Calculated properties

formula; space group; system; theory; remark; result; expt.
Mo₂S₆Se₄W₃; No. 8; atomically thin sheet, 1 layer; r²SCAN+D3(BJ); doubtful; orientationally averaged effective hole mass (harmonic average) 0.475 m₀; -
Cr₂Ta; No. 227; Mo substituting for Cr, 1 in 16; HSE; -; density of electronic states g(E) within roughly 0.4 eV on either side of the Fermi level 0.611 states/eV per atom; -
O₂V(R); -; (110) face, 12.8 Å film; GGA-PBEsol; -; total magnetic moment per atom 0.33 μB/atom; -
Ag₇Cu₅Ti₄; No. 215; -; r²SCAN; -; "mass density 8.611 g/cm³; average distance from each atom to its closest neighbor 2.657 angstrom; a-axis length 6.247 angstrom; Cu–neighbour distance averaged over the 8 closest atoms 2.687 angstrom; Ag–neighbour distance averaged over the 8 closest atoms 2.720 angstrom"; -
CuIn₂Sb₂; No. 14; -; PET-OMAD-S (machine-learned potential); -; cell volume per atom 23.4 Å3/atom; -
MoTa₂; No. 12; Fe substituting for Mo, 1 in 12; OFR2; -; density of electronic states g(E) within roughly 0.4 eV on either side of the Fermi level 0.817 states/eV per atom; -
BaF₆RbRh; No. 216; -; GGA-PBEsol; -; "elastic constant C44 16.77 GPa; Hill-averaged Poisson ratio 0.300"; -
chalcopyrite CuGaSe2; I-42d; -; N12-SX; -; "computed largest Eg near the Fermi energy 1.348 eV; computed gap between the highest occupied and lowest unoccupied levels 1.348 eV"; band gap 1.7 eV (chalcopyrite, 298 K)